First-principles data

We ran r2SCAN on the Pd-Ga compound Pd₅Ga₃ [Pbam, orthorhombic] and found that its mean Bader basin volume (Pd) is 16.2 Å³ and its mean Bader basin volume (Ga) is 11.8 Å³.
When strontium iridium germanide (SrIrGe) [P4/nmm, tetragonal] is calculated with r²SCAN+rVV10, the mean Bader basin volume (Sr) is 23.7 Å³, the mean Bader basin volume (Ir) is 21.0 Å³ and the mean Bader basin volume (Ge) is 27.2 Å³.